a-InGaZnO (In:Ga:Zn = 1:2:1), Ga atom (bonded to 4 O; 2.34 Å from the defect) at interstitial H (charge -1; as a hydroxyl; nearest metals Ga at 2.3 Å, Zn at 2.3 Å, In at 2.6 Å, Ga at 2.8 Å and Ga at 3.0 Å) by HSE06 on r²SCAN geometries (remark: such values missed their lab check; a learned potential made the glass; it may ionize in a larger cell; metals trap two of the electrons, and in HSE06 such forms are almost never as stable as charge +1) -> ⁷¹Ga quadrupolar coupling constant C_Q -16.8 MHz
a-InGaZnO (In:Ga:Zn = 1:3:2), Ga atom (bonded to 4 O at 1.82 to 1.91 Å), defect-free, melt-quenched sample 3 by r²SCAN with semicore states (remark: such values missed their lab check; a learned potential made the glass; the sign means little, as η is near 1) -> ⁷¹Ga quadrupolar coupling constant C_Q 21.1 MHz
a-InGaZnO (In:Ga:Zn = 10:1:1), Ga atom (bonded to 5 O at 1.86 to 2.12 Å), defect-free, melt-quenched sample 1 by r²SCAN (remark: such values missed their lab check; a learned potential made the glass) -> ⁷¹Ga quadrupolar coupling constant C_Q -22.0 MHz, asymmetry parameter of the nuclear quadrupole interaction 0.65
a-InGaZnO (In:Ga:Zn = 1:3:6), Ga atom (bonded to 4 O; 3.52 Å from the defect) at an O vacancy holding two H (charge +2; as one H on metal and a hydroxyl; the missing O was bonded to 1 In, 1 Ga and 2 Zn; nearest metals Ga at 1.9 Å, Zn at 2.0 Å, Zn at 2.2 Å, In at 3.1 Å and Ga at 3.5 Å) by HSE06 on r²SCAN geometries (remark: such values missed their lab check; a learned potential made the glass) -> ⁷¹Ga quadrupolar coupling constant C_Q 21.6 MHz
amorphous InGaZnO₄ quenched at 3 K/ps, Ga atom (bonded to 4 O; 2.39 Å from the defect) at interstitial H (charge -1; as H on metal; nearest metals Ga at 1.7 Å, Zn at 1.9 Å, Ga at 2.4 Å, Ga at 2.6 Å and Ga at 3.2 Å) by HSE06 on r²SCAN geometries (remark: such values missed their lab check; a learned potential made the glass; usually not the lowest form at this charge) -> ⁷¹Ga quadrupolar coupling constant C_Q 31.5 MHz
amorphous indium-gallium oxide (1:2 In:Ga), Ga atom (bonded to 4 O; 3.67 Å from the defect) at an O vacancy holding one H (charge -1; as H on metal; the missing O was bonded to 4 In; nearest metals In at 2.0 Å, In at 2.1 Å, In at 2.2 Å, In at 2.8 Å and Ga at 3.3 Å) by LAK on r²SCAN geometries (remark: such values missed their lab check; a learned potential made the glass; metals trap two of the electrons, and in HSE06 such forms are almost never as stable as charge +1) -> ⁷¹Ga quadrupolar coupling constant C_Q 21.1 MHz
amorphous indium-gallium oxide (1:1 In:Ga), Ga atom (bonded to 4 O; 2.75 Å from the defect) at an O vacancy holding one H (charge +1; as H on metal; the missing O was bonded to 1 In and 3 Ga; nearest metals Ga at 1.8 Å, In at 2.0 Å, Ga at 2.5 Å, Ga at 2.7 Å and Ga at 3.0 Å) by HSE06 on r²SCAN geometries (remark: such values missed their lab check; a learned potential made the glass) -> ⁷¹Ga quadrupolar coupling constant C_Q -18.1 MHz
amorphous indium-gallium oxide (1:5 In:Ga), Ga atom (bonded to 4 O; 2.77 Å from the defect) at interstitial H (charge +1; as a hydroxyl; nearest metals Ga at 2.5 Å, Ga at 2.5 Å, Ga at 2.7 Å, Ga at 2.8 Å and Ga at 3.1 Å) by r²SCAN (remark: such values missed their lab check; a learned potential made the glass) -> ⁷¹Ga quadrupolar coupling constant C_Q -14.4 MHz, asymmetry parameter of the nuclear quadrupole interaction 0.33
amorphous Ga-Zn oxide (Ga:Zn = 2:1), Ga atom (bonded to 4 O at 1.82 to 1.87 Å) (the lower in coupling of 2 such), defect-free, quenched sample 1 by r²SCAN (remark: such values missed their lab check; a learned potential made the glass) -> ⁷¹Ga quadrupolar coupling constant C_Q 14.4 MHz, asymmetry parameter of the nuclear quadrupole interaction 0.67
amorphous In-Ga-Zn oxide (In:Ga:Zn = 1:4:1), Ga atom (bonded to 4 O; 3.03 Å from the defect) at an O vacancy holding one H (charge -1; as H on metal; the missing O was bonded to 1 In and 2 Ga; nearest metals Ga at 1.7 Å, In at 1.8 Å, Ga at 2.3 Å, Ga at 3.2 Å and Ga at 3.3 Å) by LAK on r²SCAN geometries (remark: such values missed their lab check; a learned potential made the glass; metals trap two of the electrons, and in HSE06 such forms are almost never as stable as charge +1) -> ⁷¹Ga quadrupolar coupling constant C_Q 17.9 MHz
a-InGaZnO (In:Ga:Zn = 2:1:3), Ga atom (bonded to 4 O; 3.99 Å from the defect) at interstitial H (charge -1; as a hydroxyl; nearest metals Zn at 2.4 Å, Zn at 2.5 Å, In at 2.6 Å, In at 2.6 Å and In at 2.7 Å) by LAK on r²SCAN geometries (remark: such values missed their lab check; a learned potential made the glass; metals trap two of the electrons, and in HSE06 such forms are almost never as stable as charge +1; includes a lasting rearrangement of the glass) -> ⁷¹Ga quadrupolar coupling constant C_Q -13.9 MHz
amorphous Ga2O3, Ga atom (bonded to 4 O; 3.20 Å from the defect) at interstitial H (charge -1; as H on metal; nearest metals Ga at 1.6 Å, Ga at 2.0 Å, Ga at 2.7 Å, Ga at 2.8 Å and Ga at 3.2 Å) by HSE06 on r²SCAN geometries (remark: such values missed their lab check; a learned potential made the glass; usually not the lowest form at this charge) -> ⁷¹Ga quadrupolar coupling constant C_Q 17.7 MHz
amorphous In-Ga-Zn oxide (In:Ga:Zn = 2:1:2), Ga atom (bonded to 5 O; 3.50 Å from the defect) at interstitial H (charge -1; as H on metal; nearest metals Zn at 1.8 Å, In at 1.8 Å, Zn at 3.0 Å, Ga at 3.0 Å and In at 3.0 Å) by LAK on r²SCAN geometries (remark: such values missed their lab check; a learned potential made the glass; usually not the lowest form at this charge; includes a lasting rearrangement of the glass) -> ⁷¹Ga quadrupolar coupling constant C_Q 10.7 MHz
a-InGaZnO (In:Ga:Zn = 2:1:1), Ga atom (bonded to 4 O at 1.80 to 1.95 Å), defect-free, melt-quenched sample 7 by r²SCAN (remark: such values missed their lab check; a learned potential made the glass) -> ⁷¹Ga quadrupolar coupling constant C_Q -24.0 MHz, asymmetry parameter of the nuclear quadrupole interaction 0.84
amorphous gallium-zinc oxide (1:2 Ga:Zn), Ga atom (bonded to 4 O; 3.10 Å from the defect) at interstitial H (charge -1; as a hydroxyl; nearest metals Ga at 2.4 Å, Zn at 2.5 Å, Zn at 2.5 Å, Zn at 2.6 Å and Zn at 3.0 Å) by r²SCAN (remark: such values missed their lab check; a learned potential made the glass; it may ionize in a larger cell; metals trap two of the electrons, and in HSE06 such forms are almost never as stable as charge +1) -> ⁷¹Ga quadrupolar coupling constant C_Q 20.6 MHz, asymmetry parameter of the nuclear quadrupole interaction 0.55
amorphous indium-gallium oxide (2:1 In:Ga), Ga atom (bonded to 5 O at 1.86 to 2.30 Å), defect-free, melt-quenched sample 1 by HSE06 on r²SCAN geometries (remark: such values missed their lab check; a learned potential made the glass) -> ⁷¹Ga quadrupolar coupling constant C_Q -23.1 MHz